2H-niobium diselenide
functional: r²SCAN
DOS within ~0.4 eV of E$_{F}$: 0.706 states/eV per atom

TiClI2 in Ama2, neutral Cl vacancy, 32-atom cell
functional: rVV10
DOS within ~0.4 eV of E$_{F}$: 0.849 states/eV per atom
spin polarization near the Fermi level: 24.25 %
net spin magnetic moment per cell: 1.651 Bohr magnetons
max. atomic spin moment m$_{s}$: 0.292 Bohr magnetons